DFT results

With r2SCAN-D4//ωB97X-D3(BJ), we obtain for the gas-phase ion-pair formation e⁻ + ZnMe(nPr) → ZnMe⁻ + nPr⁺ (rearranged) + e⁻ (remark: not checked against measurements) a thermodynamic threshold energy at 0 K of 9.20 eV.
With ωB97M-V//ωB97X-D3(BJ), we obtain for the gas-phase dissociative electron attachment e⁻ + GaMe2(nPr) → GaMe2 + nPr⁻ (remark: not checked against measurements) a thermodynamic threshold energy at 0 K of 3.12 eV.
With ωB97M-V//ωB97X-D3(BJ), we obtain for the gas-phase DI process e⁻ + SnCl2(NH2) → 2e⁻ + SnCl2⁺ + NH2 (remark: not checked against measurements) a thermodynamic threshold energy at 0 K of 11.20 eV.
With ωB97M-V//ωB97X-D3(BJ), we obtain for the gas-phase dissociative electron attachment e⁻ + AlMeCl → AlMe + Cl⁻ (remark: not checked against measurements) a thermodynamic threshold energy at 0 K of -0.08 eV.